Calculated properties

| Compound | Case | Method | Remark | Result |
|---|---|---|---|---|
| amorphous In-Ga-Zn oxide (In:Ga:Zn = 3:1:2) | O atom (neighbours Zn at 1.84 Å (which has 4 O), In at 2.10 Å (5 O), In at 2.13 Å (5 O); 3.04 Å from the defect) at an O vacancy holding one H (charge +1; as H on metal; the missing O was bonded to 2 In and 2 Zn; nearest metals Zn at 1.9 Å, In at 2.1 Å, In at 2.9 Å, Zn at 3.1 Å and Ga at 3.1 Å) | HSE06 on r2SCAN geometries | such values missed their lab check; a learned potential made the glass | quadrupole coupling C_Q of ¹⁷O 5.04 MHz; field-gradient asymmetry η 0.36 |
| a-InGaZnO4 obtained at a quenching rate of 3 K ps⁻¹ | O atom (bonded to 2 In and 1 Zn; 2.64 Å from the defect) at interstitial H (charge -1; as H on metal; nearest metals Ga at 1.6 Å, Zn at 2.0 Å, Ga at 2.7 Å, Ga at 2.8 Å and Zn at 3.0 Å) | HSE06 on r2SCAN geometries | such values missed their lab check; a learned potential made the glass; usually not the lowest form at this charge | quadrupole coupling C_Q of ¹⁷O 4.58 MHz |
| amorphous InGaO_x (In/Ga = 1/1) | O atom (bonded to 3 In and 1 Ga; 3.84 Å from the defect) at interstitial H (charge +1; as a hydroxyl; nearest metals In at 2.6 Å, In at 2.7 Å, Ga at 2.8 Å, In at 2.8 Å and Ga at 2.9 Å) | HSE06 on r2SCAN geometries | such values missed their lab check; a learned potential made the glass | quadrupole coupling C_Q of ¹⁷O 2.55 MHz |
| amorphous GaZnO_x (Ga/Zn = 1/2) | O atom (bonded to 2 Ga and 1 Zn; 2.68 Å from the defect) at an O vacancy holding one H (charge +1; as H on metal; the missing O was bonded to 1 Ga and 3 Zn; nearest metals Ga at 1.8 Å, Zn at 1.9 Å, Zn at 2.4 Å, Zn at 3.0 Å and Zn at 3.2 Å) | LAK on r2SCAN geometries | such values missed their lab check; a learned potential made the glass; the sign means little, as η is near 1 | quadrupole coupling C_Q of ¹⁷O -4.12 MHz |